First-principles data

Calculations on CsKAg2TiTe4 (Pma2) with PBEsol (remark: doubtful) yield a CBM effective mass of 1.45 mₑ. With revTPSS, we obtain for Ti2HfVO8 (Pm, monoclinic) a CBM effective mass of 1.77 mₑ. With LDA, we obtain for an atomically thin sheet of Ge2CO2 (I-4m2, tetragonal) (1-layer) a CBM effective mass of 0.32 mₑ. Calculations on Rb8SeS3 (Pm-3m) with PBE yield a CBM effective mass of 0.34 mₑ. Calculations on NaScSTe (R3m, rhombohedral) with PBE yield a CBM effective mass of 0.68 mₑ. Calculations on HfGeZrTiO8 (Pm) with vdW-DF-C09 yield a CBM effective mass of 0.80 mₑ. With PBE+D3(BJ), we obtain for Sn3Se2S4 (P-1, triclinic) a CBM effective mass of 0.35 mₑ. With PBEsol, we obtain for Li2MgC2O6 (P-1, triclinic) (remark: doubtful) a CBM effective mass of 1.83 mₑ.